Compound  Symmetry  System  Functional  Remark  Result
perovskite CaTiO3 with 2 Ta for Ti and 1 Ca vacancy in 8 formula units  -  lowest arrangement found, stress-free, space group P1, pseudocubic axes a ≤ b ≤ c  r2SCAN+rVV10  not checked against measurements; the cell is polar, so this may be a frozen ferroelectric's response; includes local shifts around the defects  ionic polarization from formal charges 13.7 μC/cm²
an extra Be atom in amorphous WN  -  relaxed from the largest voids, mean over sites  RPBE on r2SCAN geometries  not checked against measurements; a learned potential made the glass; the glass settled further at some sites  solution energy (against bulk Be) -0.57 eV
K substituting for Ta in amorphous Ta4N5  -  averaged over sites  RPBE on r2SCAN geometries  not checked against measurements; a learned potential made the glass; only 1 site gave a value; sites were chosen for an easy hop of the host's atom  barrier to hop into a neighbouring Ta vacancy 2.93 eV
alpha-Al2O3  R-3c, rhombohedral  point defect V_Al, N↑ − N↓ equivalent to 2 μB at q = +1 and 3 μB at q = 0, higher-lying local minimum at q = 0  r2SCAN meta-GGA  the spin is unsure; one charge would lose its carrier to a band  mass-weighted displacement ΔQ between the charge states (+1/0) 4.73 amu^½ Å; largest displacement of an atom between the charge states (+1/0) 0.90 Å
clean (110) facet of Mo  -  reaction [C2H5O]* + HfCl4 → Cl* + [C2H5O]HfCl3 at a full inhibitor layer of ethanol (bound by EtOH → C2H5O* + ½ H2; 5.9 per nm²), lateral cell area 1.54 nm², under 10 Pa of gas  transition-state theory on rev-vdW-DF2//r2SCAN+rVV10  not checked against measurements; from a constrained structure, not a true saddle; the top may be a constrained point on the way into the layer; with estimated vibrations  Arrhenius activation energy of the reaction from the adsorbed state (250 °C) 1.01 eV; log10 of the rate constant of the reaction from the adsorbed state in s⁻¹ (250 °C) 2.8; log10 of the reverse rate constant in s⁻¹ (250 °C) -4.7; log10 of the reaction probability per collision (250 °C) -11.0
SiBCN (amorphous, 8 at% H, model formula Si28B24N54C8H10)  -  one He atom, saddle point at one cell's bottleneck, ring of 4 Si + 5 B + 9 N, center 1.82 Å from the closest atom of the pristine glass, closest contact d(He–H) = 1.91 Å  r2SCAN+rVV10  the glass is a bond-switching model  Bader charge of He -0.02 e; largest displacement of an atom of the glass 0.13 Å; strain energy of the glass 0.01 eV
amorphous In-Ga-Zn oxide (In:Ga:Zn = 10:1:1)  -  O atom (bonded to 4 In; 3.22 Å from the defect) at an O vacancy holding one H (charge +1; as H on metal; the missing O was bonded to 3 In; nearest metals In at 1.9 Å, In at 2.2 Å, In at 2.8 Å, In at 3.3 Å and In at 3.6 Å)  r2SCAN meta-GGA  not checked against measurements; a learned potential made the glass; without the cell's charged background, about 0.2 eV higher per unit of positive charge; with the core hole its sign may differ  initial-state O 1s binding-energy shift (relative to its element's mean in the defect-free film) -0.24 eV; initial-state O 1s binding-energy shift (relative to the same atom without the defect) 0.09 eV
amorphous indium gallium zinc oxide with an atomic ratio of In:Ga:Zn = 2:1:1  -  O atom (bonded to 2 In, 1 Ga and 1 Zn; 3.85 Å from the defect) at interstitial H (charge -1; as H on metal; nearest metals In at 1.8 Å, Ga at 2.4 Å, In at 2.6 Å, In at 3.2 Å and Zn at 3.4 Å)  HSE06 on r2SCAN geometries  such values missed their lab check; a learned potential made the glass; usually not the lowest form at this charge; includes a lasting rearrangement of the glass  quadrupole coupling C_Q of ¹⁷O 1.95 MHz
gas-phase dissociative electron attachment e⁻ + GeH3(iPr) → GeH3⁻ + iPr  -  -  PBE0-D3(BJ)//ωB97X-D3(BJ)  not checked against measurements  thermochemical threshold energy at 0 K 1.32 eV
Zr5Rh2In4  Pbam, orthorhombic  r2SCAN cell and atomic positions, with b > a > c  HSE06 hybrid DFT  -  ballistic conductance per area (across the (111) plane) 0.328 ×10¹⁵ S/m²
RuAl  Pm-3m, cubic  equitriaxial tensile stress state  RPBE  -  hydrostatic tensile stress (at 0.8% mean linear strain) 4.41 GPa; hydrostatic tensile stress (at 2% mean linear strain) 10.1 GPa; hydrostatic tensile stress (at 4% mean linear strain) 17.6 GPa; hydrostatic tensile stress (at 6% mean linear strain) 22.9 GPa; hydrostatic tensile stress (at 8% mean linear strain) 26.6 GPa; hydrostatic tensile stress (at 10% mean linear strain) 29.1 GPa
bilayer of MoSSe (S-Mo-Se from the bottom) in AbA BaB stacking  -  site letters run upward through the stack, cations lowercase and anions uppercase  optB86b-vdW  not checked against measurements  computed band gap 0.91 eV
N on O's site in amorphous InGaZnO4  -  at an O site originally bonded to Zn at 1.97 Å, In at 2.06 Å, In at 2.20 Å, In at 2.21 Å  HISS  a learned potential made the glass; not checked against measurements, and a related check on crystals missed; a single hole may be bound too weakly; one site in one model  effective correlation energy U 0.83 eV
Cl on O's site in a stack of amorphous HfO2 and amorphous SiO2 between TiN(001) electrodes with 1.7 more O per nm²  -  2.4 Å off the electrode's outermost plane at interface 1 (with a-HfO2), site: 2 Hf + 1 Ti, 8.6×10¹³ per cm²  r2SCAN meta-GGA  one site in one model; includes a wider rearrangement of the stack; not checked against measurements  formation energy at the electrode's Fermi level (against Cl2 molecules and O2 molecules) 4.67 eV
P4mm PbTiO3(001) ferroelectric capacitor with RuO2-terminated SrRuO3(001) top and bottom electrodes in short circuit  -  21-cation-layer film, PbO termination, SrRuO3 (cubic perovskite) strained to the film lattice, abrupt monodomain model  RPBE on r2SCAN+rVV10 geometries  the same calculation in r2SCAN+rVV10 missed its lab check; carriers spilled into the film in r2SCAN+rVV10, so barriers and fields reflect a pinned band edge, not the interface; includes any change in the interface's bonding  change in the electron barrier on polarization switching (pointing away from the electrode minus toward it) 1.28 eV
hydroxylated monoclinic ZrO2(-111) with 4.5 bridging OH/nm²  -  reaction OH* + aniline → NHPh* + H2O (surface group's replacement), surface supercell of 1.33 nm²  HSE06-D3(BJ)//r2SCAN+rVV10  not checked against measurements  adsorption energy before reaction (negative if bound) -1.57 eV